First-principles data

Within DFT (r2SCAN), Sn in Si(001) at +4% strain under Br at Δμ = −0.29 eV is found to have a Δμ at which the surface clears of -1.12 eV, a distance in chemical potential to a phase boundary of 0.78 eV and an energy of the segregated relative to the unsegregated state of -0.156 eV.